Relaxed structures from a DFT study of these cases:
- Ag in place of one Ta atom 0.6 Å below the N-terminated ε-TaN(10-11) surface
- Ag in place of one Ta atom 0.9 Å below the N-terminated ε-TaN(10-11) surface
- Ag in place of one Ta atom 3.3 Å below the N-terminated ε-TaN(10-11) surface

They can include metastable forms, forms that only their symmetry keeps from distorting, and reference structures, such as a clean host or a free molecule. Many lattices were held, and may come from another functional. Learned potentials proposed many of the starting structures, and made any amorphous part.

A slab (1 Ag, 45 N and 44 Ta atoms), relaxed in rev-vdW-DF2 with the first 33 atoms held:
90
Lattice="9.488 0 0 -3.4012 8.8574 0 0 0 25.2" pbc="T T F"
N 0.359 2.33 5.5
N 5.551 5.282 5.5
N 1.255 8.235 5.5
Ta 6.535 0.306 6.053
Ta 2.239 3.258 6.053
Ta -2.057 6.211 6.053
Ta 0.359 0.523 6.462
N 7.238 2.316 6.462
Ta 5.551 3.475 6.462
N 2.942 5.268 6.462
Ta 1.254 6.428 6.462
N -1.355 8.221 6.462
Ta 3.671 0.74 6.87
Ta -0.625 3.692 6.87
Ta 4.566 6.645 6.87
N 3.864 2.828 7.423
N -0.433 5.78 7.423
N 4.759 8.732 7.423
N 5.551 0.68 7.949
N 1.254 3.633 7.949
N 6.446 6.585 7.949
Ta 7.431 1.608 8.502
Ta 3.134 4.561 8.502
Ta -1.162 7.513 8.502
N 2.942 0.666 8.91
Ta 1.254 1.825 8.91
N -1.355 3.619 8.91
Ta 6.446 4.778 8.91
N 3.837 6.571 8.91
Ta 2.15 7.73 8.91
Ta 4.566 2.043 9.318
Ta 0.27 4.995 9.318
Ta 5.462 7.948 9.318
N -0.432 1.181 9.872
N 4.766 4.129 9.883
N 0.467 7.083 9.873
N 6.443 1.985 10.41
N 2.151 4.929 10.402
N -2.146 7.882 10.401
Ta -0.264 8.818 10.948
Ta 8.323 2.917 10.957
Ta 4.036 5.864 10.954
Ta 6.444 0.175 11.353
N 3.842 1.97 11.368
Ta 2.156 3.125 11.357
N -0.461 4.926 11.363
Ta -2.148 6.078 11.358
N 4.729 7.879 11.355
Ta 0.27 0.395 11.763
Ta 5.468 3.359 11.808
Ta 1.169 6.296 11.768
N 0.467 2.488 12.315
N 5.668 5.44 12.346
N 1.364 8.385 12.316
N 2.156 0.32 12.837
N 3.045 6.229 12.839
N 7.345 3.296 12.872
Ta 4.032 1.259 13.417
Ta -0.266 4.211 13.426
Ta 4.929 7.181 13.404
N 9.038 0.316 13.803
Ta 7.355 1.474 13.806
N 4.747 3.279 13.845
Ta 3.049 4.423 13.805
N 0.431 6.21 13.788
Ta -1.256 7.378 13.813
Ta 1.165 1.679 14.203
Ta 2.062 7.584 14.219
Ta 6.386 4.703 14.321
N 6.521 6.774 14.694
N 5.658 0.817 14.756
N 1.364 3.771 14.75
N 3.028 1.572 15.277
N -1.212 4.529 15.345
N 3.96 7.503 15.314
Ta 0.706 5.553 15.827
Ta 4.911 2.592 15.912
Ta 5.949 8.499 15.896
N 0.423 1.659 16.228
Ta 8.169 2.684 16.183
Ta 3.819 5.643 16.225
Ta -0.396 8.591 16.236
N 5.452 4.556 16.269
N 1.359 7.514 16.287
Ta 6.365 0.111 16.558
Ta 2.065 3.027 16.56
N 6.521 2.016 17.11
N 2.182 4.916 17.14
N -2.003 8.033 17.152
Ag 6.622 6.08 17.337

A slab (1 Ag, 45 N and 44 Ta atoms), relaxed in rev-vdW-DF2 with the first 33 atoms held:
90
Lattice="9.488 0 0 -3.4012 8.8574 0 0 0 25.2" pbc="T T F"
N 0.359 2.33 5.5
N 5.551 5.282 5.5
N 1.255 8.235 5.5
Ta 6.535 0.306 6.053
Ta 2.239 3.258 6.053
Ta -2.057 6.211 6.053
Ta 0.359 0.523 6.462
N 7.238 2.316 6.462
Ta 5.551 3.475 6.462
N 2.942 5.268 6.462
Ta 1.254 6.428 6.462
N -1.355 8.221 6.462
Ta 3.671 0.74 6.87
Ta -0.625 3.692 6.87
Ta 4.566 6.645 6.87
N 3.864 2.828 7.423
N -0.433 5.78 7.423
N 4.759 8.732 7.423
N 5.551 0.68 7.949
N 1.254 3.633 7.949
N 6.446 6.585 7.949
Ta 7.431 1.608 8.502
Ta 3.134 4.561 8.502
Ta -1.162 7.513 8.502
N 2.942 0.666 8.91
Ta 1.254 1.825 8.91
N -1.355 3.619 8.91
Ta 6.446 4.778 8.91
N 3.837 6.571 8.91
Ta 2.15 7.73 8.91
Ta 4.566 2.043 9.318
Ta 0.27 4.995 9.318
Ta 5.462 7.948 9.318
N -0.432 1.182 9.873
N 4.766 4.13 9.882
N 0.467 7.082 9.874
N 6.444 1.984 10.409
N 2.151 4.93 10.402
N -2.146 7.883 10.401
Ta -0.263 8.817 10.948
Ta 8.324 2.918 10.957
Ta 4.036 5.865 10.954
Ta 6.445 0.175 11.354
N 3.843 1.969 11.366
Ta 2.157 3.124 11.355
N -0.461 4.927 11.365
Ta -2.147 6.08 11.36
N 4.729 7.88 11.356
Ta 0.27 0.397 11.764
Ta 5.47 3.357 11.803
Ta 1.169 6.296 11.771
N 0.468 2.491 12.315
N 5.666 5.44 12.343
N 1.364 8.383 12.318
N 2.156 0.321 12.837
N 3.045 6.229 12.84
N 7.347 3.295 12.872
Ta 4.033 1.255 13.415
Ta -0.262 4.217 13.425
Ta 4.931 7.183 13.407
N 9.036 0.319 13.801
Ta 7.354 1.473 13.806
N 4.747 3.273 13.834
Ta 3.052 4.419 13.799
N 0.431 6.211 13.802
Ta -1.256 7.381 13.813
Ta 1.165 1.685 14.203
Ta 2.063 7.582 14.223
Ta 6.371 4.7 14.309
N 6.52 6.779 14.707
N 5.66 0.812 14.756
N 1.369 3.775 14.752
N 3.032 1.572 15.276
N -1.217 4.497 15.334
N 3.97 7.494 15.327
Ta 4.92 2.596 15.908
Ta 0.731 5.546 15.856
Ta 5.953 8.507 15.9
N 0.423 1.668 16.222
Ta 8.165 2.673 16.203
N 5.477 4.549 16.24
Ta 3.859 5.621 16.205
Ta -0.39 8.603 16.246
N 1.364 7.518 16.293
Ta 6.363 0.107 16.561
Ta 2.076 3.023 16.56
N 6.512 2.006 17.119
N 2.223 4.913 17.136
Ag -1.936 5.954 17.051
N -2.025 8.113 17.173

A slab (1 Ag, 45 N and 44 Ta atoms), relaxed in rev-vdW-DF2 with the first 33 atoms held:
90
Lattice="9.488 0 0 -3.4012 8.8574 0 0 0 25.2" pbc="T T F"
N 0.359 2.33 5.5
N 5.551 5.282 5.5
N 1.255 8.235 5.5
Ta 6.535 0.306 6.053
Ta 2.239 3.258 6.053
Ta -2.057 6.211 6.053
Ta 0.359 0.523 6.462
N 7.238 2.316 6.462
Ta 5.551 3.475 6.462
N 2.942 5.268 6.462
Ta 1.254 6.428 6.462
N -1.355 8.221 6.462
Ta 3.671 0.74 6.87
Ta -0.625 3.692 6.87
Ta 4.566 6.645 6.87
N 3.864 2.828 7.423
N -0.433 5.78 7.423
N 4.759 8.732 7.423
N 5.551 0.68 7.949
N 1.254 3.633 7.949
N 6.446 6.585 7.949
Ta 7.431 1.608 8.502
Ta 3.134 4.561 8.502
Ta -1.162 7.513 8.502
N 2.942 0.666 8.91
Ta 1.254 1.825 8.91
N -1.355 3.619 8.91
Ta 6.446 4.778 8.91
N 3.837 6.571 8.91
Ta 2.15 7.73 8.91
Ta 4.566 2.043 9.318
Ta 0.27 4.995 9.318
Ta 5.462 7.948 9.318
N -0.433 1.182 9.872
N 4.766 4.13 9.882
N 0.467 7.082 9.872
N 6.444 1.985 10.409
N 2.152 4.93 10.402
N -2.146 7.881 10.4
Ta -0.263 8.816 10.947
Ta 8.322 2.918 10.958
Ta 4.039 5.865 10.957
Ta 6.445 0.175 11.354
N 3.843 1.969 11.362
Ta 2.157 3.124 11.356
N -0.462 4.925 11.363
Ta -2.149 6.079 11.361
N 4.728 7.878 11.356
Ta 0.268 0.393 11.761
Ta 5.471 3.362 11.808
Ta 1.17 6.295 11.768
N 0.465 2.487 12.313
N 1.365 8.381 12.314
N 5.671 5.443 12.353
N 2.155 0.316 12.83
N 3.045 6.226 12.839
N 7.341 3.297 12.878
Ta 4.034 1.256 13.407
Ta -0.273 4.211 13.427
Ta 4.928 7.183 13.411
N 9.036 0.316 13.802
Ta 7.351 1.472 13.809
N 4.746 3.282 13.835
Ta 3.043 4.417 13.792
N 0.43 6.207 13.792
Ta -1.258 7.375 13.806
Ta 1.159 1.676 14.195
Ta 2.062 7.58 14.222
Ta 6.383 4.719 14.357
N 1.364 3.77 14.743
N 6.525 6.775 14.713
N 5.648 0.809 14.754
N 3.028 1.586 15.255
N -1.204 4.537 15.349
N 3.957 7.492 15.3
Ta 0.714 5.529 15.828
Ta 4.926 2.587 15.894
Ta 6.043 8.449 15.928
N 0.407 1.665 16.206
Ta 8.168 2.69 16.178
N 5.436 4.528 16.232
Ta 3.849 5.616 16.247
Ta -0.363 8.606 16.219
N 1.355 7.485 16.283
Ta 6.38 0.069 16.583
Ta 2.068 3.011 16.551
N 6.531 1.981 17.1
N 2.185 4.888 17.145
N -1.939 8.043 17.118
Ag 4.726 7.517 18.284

A slab (1 Ag, 45 N and 44 Ta atoms), relaxed in rev-vdW-DF2 with the first 33 atoms held:
90
Lattice="9.488 0 0 -3.4012 8.8574 0 0 0 25.2" pbc="T T F"
N 0.359 2.33 5.5
N 5.551 5.282 5.5
N 1.255 8.235 5.5
Ta 6.535 0.306 6.053
Ta 2.239 3.258 6.053
Ta -2.057 6.211 6.053
Ta 0.359 0.523 6.462
N 7.238 2.316 6.462
Ta 5.551 3.475 6.462
N 2.942 5.268 6.462
Ta 1.254 6.428 6.462
N -1.355 8.221 6.462
Ta 3.671 0.74 6.87
Ta -0.625 3.692 6.87
Ta 4.566 6.645 6.87
N 3.864 2.828 7.423
N -0.433 5.78 7.423
N 4.759 8.732 7.423
N 5.551 0.68 7.949
N 1.254 3.633 7.949
N 6.446 6.585 7.949
Ta 7.431 1.608 8.502
Ta 3.134 4.561 8.502
Ta -1.162 7.513 8.502
N 2.942 0.666 8.91
Ta 1.254 1.825 8.91
N -1.355 3.619 8.91
Ta 6.446 4.778 8.91
N 3.837 6.571 8.91
Ta 2.15 7.73 8.91
Ta 4.566 2.043 9.318
Ta 0.27 4.995 9.318
Ta 5.462 7.948 9.318
N -0.43 1.18 9.875
N 4.764 4.131 9.878
N 0.468 7.084 9.881
N 6.444 1.98 10.407
N 2.15 4.933 10.407
N -2.144 7.888 10.402
Ta 4.032 5.87 10.95
Ta 8.329 2.917 10.953
Ta -0.264 8.824 10.954
Ta 6.441 0.17 11.353
N 3.838 1.971 11.372
Ta 2.154 3.126 11.359
N -0.451 4.919 11.372
Ta -2.132 6.087 11.37
N 4.732 7.882 11.362
Ta 0.279 0.402 11.768
Ta 5.465 3.351 11.776
Ta 1.166 6.296 11.785
N 0.475 2.488 12.329
N 5.66 5.439 12.317
N 1.358 8.385 12.316
N 3.057 6.234 12.847
N 2.159 0.329 12.872
N 7.347 3.282 12.85
Ta 4.033 1.26 13.429
Ta -0.261 4.212 13.434
Ta 4.955 7.176 13.402
N 9.039 0.325 13.775
Ta 7.346 1.47 13.809
N 4.736 3.28 13.811
Ta 3.039 4.435 13.823
N 0.442 6.219 13.837
Ta -1.255 7.359 13.761
Ta 1.156 1.7 14.241
Ta 6.361 4.654 14.217
Ta 2.082 7.577 14.223
N 5.641 0.809 14.748
N 1.337 3.794 14.784
N 6.562 6.745 14.762
N 3.07 1.679 15.324
N -1.263 4.524 15.305
N 3.988 7.515 15.267
Ta 4.91 2.682 15.868
Ta 0.624 5.635 15.949
Ta 5.814 8.595 15.942
Ta 8.109 2.682 16.22
Ta 3.76 5.656 16.242
N 0.392 1.675 16.308
N 5.562 4.666 16.279
Ag -0.477 8.42 16.26
N 1.623 7.432 16.404
Ta 6.382 0.096 16.516
Ta 2.07 3.058 16.55
Ta 7.145 6.041 16.59
N 6.425 2.009 17.129
N 2.16 4.924 17.186
N 6.315 7.516 17.481

A slab (1 Ag, 45 N and 44 Ta atoms), relaxed in rev-vdW-DF2 with the first 33 atoms held:
90
Lattice="9.488 0 0 -3.4012 8.8574 0 0 0 25.2" pbc="T T F"
N 0.359 2.33 5.5
N 5.551 5.282 5.5
N 1.255 8.235 5.5
Ta 6.535 0.306 6.053
Ta 2.239 3.258 6.053
Ta -2.057 6.211 6.053
Ta 0.359 0.523 6.462
N 7.238 2.316 6.462
Ta 5.551 3.475 6.462
N 2.942 5.268 6.462
Ta 1.254 6.428 6.462
N -1.355 8.221 6.462
Ta 3.671 0.74 6.87
Ta -0.625 3.692 6.87
Ta 4.566 6.645 6.87
N 3.864 2.828 7.423
N -0.433 5.78 7.423
N 4.759 8.732 7.423
N 5.551 0.68 7.949
N 1.254 3.633 7.949
N 6.446 6.585 7.949
Ta 7.431 1.608 8.502
Ta 3.134 4.561 8.502
Ta -1.162 7.513 8.502
N 2.942 0.666 8.91
Ta 1.254 1.825 8.91
N -1.355 3.619 8.91
Ta 6.446 4.778 8.91
N 3.837 6.571 8.91
Ta 2.15 7.73 8.91
Ta 4.566 2.043 9.318
Ta 0.27 4.995 9.318
Ta 5.462 7.948 9.318
N -0.433 1.181 9.871
N 4.764 4.131 9.879
N 0.469 7.084 9.882
N 6.442 1.977 10.408
N 2.151 4.931 10.412
N -2.143 7.89 10.399
Ta 8.323 2.92 10.947
Ta 4.03 5.865 10.954
Ta -0.263 8.821 10.955
Ta 6.433 0.168 11.358
N 3.847 1.971 11.373
Ta 2.158 3.121 11.359
N -0.456 4.931 11.364
Ta -2.136 6.092 11.37
N 4.728 7.877 11.359
Ta 0.275 0.398 11.756
Ta 5.465 3.348 11.782
Ta 1.172 6.297 11.788
N 0.459 2.503 12.301
N 5.661 5.432 12.319
N 1.355 8.383 12.326
N 2.149 0.349 12.832
N 7.347 3.276 12.845
N 3.059 6.216 12.864
Ta 4.022 1.276 13.437
Ta -0.267 4.23 13.419
Ta 4.958 7.165 13.396
N 9.035 0.313 13.754
Ta 7.346 1.465 13.806
N 4.763 3.25 13.841
N 0.446 6.244 13.84
Ta -1.246 7.395 13.786
Ta 3.048 4.389 13.86
Ta 1.145 1.725 14.19
Ta 6.362 4.645 14.218
Ta 2.093 7.589 14.229
N 5.626 0.834 14.797
N 1.298 3.808 14.766
N 6.572 6.738 14.761
N -1.261 4.533 15.288
N 4.007 7.505 15.26
Ta 0.654 5.614 15.929
Ta 5.872 8.578 15.899
Ta 5.034 2.612 15.977
Ag -0.387 8.695 16.099
N 0.465 1.646 16.25
Ta 8.2 2.679 16.188
Ta 3.778 5.662 16.227
N 5.596 4.643 16.307
N 1.653 7.41 16.399
Ta 6.445 0.069 16.532
Ta 2.136 2.955 16.575
Ta -2.302 6.04 16.589
N 2.196 4.873 17.137
N 6.642 1.973 17.162
N 3.691 2.088 17.277
N 6.362 7.525 17.46

A slab (1 Ag, 45 N and 44 Ta atoms), relaxed in rev-vdW-DF2 with the first 33 atoms held:
90
Lattice="9.488 0 0 -3.4012 8.8574 0 0 0 25.2" pbc="T T F"
N 0.359 2.33 5.5
N 5.551 5.282 5.5
N 1.255 8.235 5.5
Ta 6.535 0.306 6.053
Ta 2.239 3.258 6.053
Ta -2.057 6.211 6.053
Ta 0.359 0.523 6.462
N 7.238 2.316 6.462
Ta 5.551 3.475 6.462
N 2.942 5.268 6.462
Ta 1.254 6.428 6.462
N -1.355 8.221 6.462
Ta 3.671 0.74 6.87
Ta -0.625 3.692 6.87
Ta 4.566 6.645 6.87
N 3.864 2.828 7.423
N -0.433 5.78 7.423
N 4.759 8.732 7.423
N 5.551 0.68 7.949
N 1.254 3.633 7.949
N 6.446 6.585 7.949
Ta 7.431 1.608 8.502
Ta 3.134 4.561 8.502
Ta -1.162 7.513 8.502
N 2.942 0.666 8.91
Ta 1.254 1.825 8.91
N -1.355 3.619 8.91
Ta 6.446 4.778 8.91
N 3.837 6.571 8.91
Ta 2.15 7.73 8.91
Ta 4.566 2.043 9.318
Ta 0.27 4.995 9.318
Ta 5.462 7.948 9.318
N -0.432 1.181 9.876
N 4.762 4.13 9.876
N 0.467 7.079 9.868
N 6.444 1.976 10.405
N 2.151 4.922 10.406
N -2.144 7.885 10.421
Ta 4.037 5.866 10.95
Ta -0.267 8.827 10.945
Ta 8.321 2.92 10.952
Ta -2.155 6.066 11.341
Ta 6.434 0.167 11.362
N 3.849 1.978 11.354
Ta 2.149 3.114 11.362
N -0.458 4.931 11.384
N 4.723 7.876 11.357
Ta 0.264 0.403 11.77
Ta 5.465 3.353 11.773
Ta 1.183 6.286 11.777
N 0.448 2.497 12.318
N 5.664 5.444 12.335
N 1.343 8.378 12.324
N 2.146 0.428 12.795
N 7.334 3.272 12.846
N 3.065 6.233 12.843
Ta 4.027 1.268 13.395
Ta -0.267 4.204 13.431
Ta 4.919 7.165 13.42
N 9.037 0.302 13.817
Ta 7.349 1.464 13.802
N 4.723 3.254 13.812
Ta 3.045 4.424 13.807
N 0.548 6.127 13.822
Ag -1.2 7.425 13.913
Ta 1.156 1.688 14.206
Ta 6.332 4.616 14.24
Ta 2.065 7.592 14.218
N 5.652 0.833 14.759
N 1.36 3.752 14.767
N 6.427 6.691 14.863
N 3.018 1.536 15.282
N -1.268 4.561 15.31
N 3.908 7.498 15.29
Ta 4.933 2.603 15.895
Ta 0.678 5.586 15.867
Ta 5.809 8.569 15.911
Ta 8.167 2.701 16.224
Ta 3.889 5.636 16.227
N 0.425 1.664 16.29
N 5.597 4.556 16.309
N 1.303 7.591 16.273
Ta -0.392 8.659 16.378
Ta -2.274 6.02 16.526
Ta 6.38 0.123 16.554
Ta 2.077 3.038 16.563
N 6.529 2.019 17.118
N 2.226 4.961 17.092
N -2.092 7.934 17.1

A slab (1 Ag, 45 N and 44 Ta atoms), relaxed in rev-vdW-DF2 with the first 33 atoms held:
90
Lattice="9.488 0 0 -3.4012 8.8574 0 0 0 25.2" pbc="T T F"
N 0.359 2.33 5.5
N 5.551 5.282 5.5
N 1.255 8.235 5.5
Ta 6.535 0.306 6.053
Ta 2.239 3.258 6.053
Ta -2.057 6.211 6.053
Ta 0.359 0.523 6.462
N 7.238 2.316 6.462
Ta 5.551 3.475 6.462
N 2.942 5.268 6.462
Ta 1.254 6.428 6.462
N -1.355 8.221 6.462
Ta 3.671 0.74 6.87
Ta -0.625 3.692 6.87
Ta 4.566 6.645 6.87
N 3.864 2.828 7.423
N -0.433 5.78 7.423
N 4.759 8.732 7.423
N 5.551 0.68 7.949
N 1.254 3.633 7.949
N 6.446 6.585 7.949
Ta 7.431 1.608 8.502
Ta 3.134 4.561 8.502
Ta -1.162 7.513 8.502
N 2.942 0.666 8.91
Ta 1.254 1.825 8.91
N -1.355 3.619 8.91
Ta 6.446 4.778 8.91
N 3.837 6.571 8.91
Ta 2.15 7.73 8.91
Ta 4.566 2.043 9.318
Ta 0.27 4.995 9.318
Ta 5.462 7.948 9.318
N -0.441 1.183 9.862
N 4.766 4.13 9.878
N 0.47 7.086 9.88
N 6.443 1.979 10.411
N 2.157 4.909 10.406
N -2.153 7.887 10.401
Ta 8.32 2.925 10.941
Ta 4.034 5.852 10.956
Ta -0.252 8.842 10.998
N 3.863 1.966 11.31
Ta 6.42 0.17 11.37
Ta 2.18 3.096 11.359
N -0.458 4.935 11.356
Ta -2.145 6.084 11.36
N 4.704 7.862 11.359
Ta 0.22 0.392 11.754
Ta 5.445 3.313 11.808
Ta 1.19 6.289 11.78
N 0.451 2.503 12.283
N 5.665 5.439 12.327
N 1.372 8.33 12.304
N 2.014 0.307 12.778
N 7.356 3.3 12.83
N 3.063 6.199 12.878
Ta -0.253 4.244 13.401
Ta 4.923 7.154 13.418
N 8.995 0.298 13.808
Ta 7.356 1.496 13.819
Ta 3.112 4.357 13.828
N 0.45 6.253 13.828
Ta -1.243 7.421 13.801
N 4.872 3.285 13.858
Ag 3.662 1.219 14.019
Ta 1.048 1.709 14.179
Ta 6.412 4.672 14.215
Ta 2.074 7.64 14.216
N 1.338 3.799 14.738
N 6.581 6.756 14.767
N 5.783 0.814 14.89
N -1.208 4.57 15.317
N 3.955 7.471 15.293
Ta 5.082 2.605 15.891
Ta 0.698 5.588 15.88
Ta 5.889 8.521 15.885
Ta 8.226 2.7 16.225
Ta 3.916 5.638 16.231
N 0.465 1.658 16.253
N 5.677 4.597 16.299
N 1.352 7.604 16.302
Ta -0.385 8.657 16.376
Ta 2.155 2.938 16.516
Ta 6.503 0.05 16.619
Ta -2.181 6.047 16.571
N 3.567 1.652 17.099
N 2.293 4.889 17.074
N 6.643 1.953 17.167
N -2.044 7.925 17.174
